Computed values

tetragonal SiGeO4 (110) surface (No. 109), film thickness 8.6 Å | PBE | EA: 5.66 eV